Simulation summary

With DFT (r2SCAN), we obtain for TiWP2 in Imm2 an interband ε2 (0.5 eV) of 49, an interband ε2 (0.75 eV) of 27, an interband ε2 (1 eV) of 26, an interband ε2 (1.25 eV) of 23, an interband ε2 (1.5 eV) of 20 and an interband ε2 (2 eV) of 24.
With DFT (r2SCAN), we obtain for La2CuZn2 in C2/m an interband ε2 (3 eV) of 8.1 and an interband ε2 (5 eV) of 5.3.
With DFT (r2SCAN), we obtain for orthorhombic Y₂ZnSi₃ in Imm2, No. 44 an interband ε2 (0.5 eV) of 57, an interband ε2 (0.75 eV) of 43, an interband ε2 (1 eV) of 36, an interband ε2 (1.25 eV) of 36, an interband ε2 (1.5 eV) of 29 and an interband ε2 (2 eV) of 19.
With DFT (r2SCAN), we obtain for monoclinic RhBiSb in P2₁/c, No. 14 an interband ε2 (3 eV) of 27 and an interband ε2 (5 eV) of 8.1.
Calculations on tetragonal PtCu₂Zn₄ in I4/mmm, No. 139 with DFT (r2SCAN) yield an interband ε2 (3 eV) of 9.3 and an interband ε2 (5 eV) of 6.8.
With r²SCAN+rVV10, we obtain for orthorhombic Mg₃InBi in Cmcm, No. 63 an interband ε2 (3 eV) of 14 and an interband ε2 (5 eV) of 3.1.
With DFT (r2SCAN), we obtain for tetragonal SrRuPdGe₂ in I4̄m2, No. 119 an interband ε2 (0.5 eV) of 21, an interband ε2 (0.75 eV) of 23, an interband ε2 (1 eV) of 21, an interband ε2 (1.25 eV) of 19, an interband ε2 (1.5 eV) of 21 and an interband ε2 (2 eV) of 15.
With DFT (r2SCAN), we obtain for orthorhombic Zr₃ZnC in Cmmm, No. 65 an interband ε2 (3 eV) of 12 and an interband ε2 (5 eV) of 8.6.
With DFT (r2SCAN), we obtain for tetragonal Sc₅Pd₄Pt in P4/mmm, No. 123 an interband ε2 (3 eV) of 3.8 and an interband ε2 (5 eV) of 15.
Calculations on monoclinic Ca₂Pt₆As in C2/m, No. 12 with DFT (r2SCAN) yield an interband ε2 (0.5 eV) of 56, an interband ε2 (0.75 eV) of 44, an interband ε2 (1 eV) of 42, an interband ε2 (1.25 eV) of 39, an interband ε2 (1.5 eV) of 33 and an interband ε2 (2 eV) of 17.
Calculations on tetragonal HfMo₂Al₂ in P4/mbm, No. 127 with DFT (r2SCAN) yield an interband ε2 (0.5 eV) of 25, an interband ε2 (0.75 eV) of 15, an interband ε2 (1 eV) of 15, an interband ε2 (1.25 eV) of 15, an interband ε2 (1.5 eV) of 18 and an interband ε2 (2 eV) of 17.
Calculations on tetragonal TaVAl₂ in I4/mmm, No. 139 with DFT (r2SCAN) yield an interband ε2 (3 eV) of 15 and an interband ε2 (5 eV) of 10.